Relaxed structures from a DFT study of the aqueous equilibrium [Co(H2O)6]²⁺ + C4H13N3 ⇌ [Co(C4H13N3)(H2O)3]²⁺ + 3 H2O; ligand, in any protonation state: diethylenetriamine

They can include metastable forms and fragments. Learned potentials proposed many of the starting structures.

A dissolved species with 12 outer waters (4 C, 1 Co, 43 H, 3 N and 15 O atoms, charge +2, doublet), relaxed in B3LYP-D4 in a continuum of water:
66
pbc="F F F"
Co -0.136 1.032 0.581
N 1.78 0.649 1.004
C 2.312 1.746 1.852
C 1.624 3.042 1.445
N 0.174 2.759 1.456
C -0.74 3.769 0.887
C -2.1 3.096 0.77
N -1.921 1.791 0.082
H 2.288 0.637 0.114
H 1.971 -0.264 1.435
H 3.406 1.833 1.767
H 2.071 1.512 2.9
H 1.882 3.869 2.125
H 1.909 3.332 0.423
H -0.107 2.593 2.428
H -0.36 4.063 -0.103
H -0.79 4.672 1.516
H -2.499 2.892 1.775
H -2.82 3.74 0.243
H -1.908 1.933 -0.931
H -2.725 1.185 0.265
O 0.526 1.821 -1.632
O -0.875 0.196 2.623
O -0.413 -0.782 -0.242
H 0.596 2.786 -1.67
H 1.435 1.484 -1.84
H -1.86 0.24 2.666
H -0.673 -0.76 2.56
H -0.394 -1.47 0.472
H -1.279 -0.887 -0.724
O -2.649 -0.936 -1.683
H -2.606 -1.79 -2.178
H -2.328 -0.258 -2.324
O -1.287 0.763 -3.356
H -0.621 1.211 -2.771
H -1.632 1.448 -3.948
O -3.626 0.333 2.699
H -4.019 -0.295 3.324
H -3.975 0.071 1.813
O 2.922 0.618 -2.001
H 3.417 0.777 -2.818
H 2.492 -0.27 -2.111
O 4.139 -3.253 3.823
H 4.724 -2.584 4.214
H 3.636 -3.603 4.576
O -2.236 -3.176 -3.225
H -1.473 -2.733 -3.668
H -1.849 -3.916 -2.734
O 3.235 -3.226 -0.669
H 3.022 -4.167 -0.758
H 2.581 -2.757 -1.243
O -0.207 -1.598 -4.236
H 0.09 -1.588 -5.158
H -0.581 -0.7 -4.056
O 1.472 -1.664 -2.038
H 0.973 -1.739 -2.884
H 0.801 -1.353 -1.382
O -4.529 -0.327 0.19
H -3.898 -0.555 -0.536
H -5.155 0.302 -0.201
O -0.115 -2.388 1.895
H -0.448 -3.291 2.004
H 0.881 -2.437 1.922
O 2.533 -2.217 1.803
H 3.103 -2.588 2.514
H 2.841 -2.621 0.956
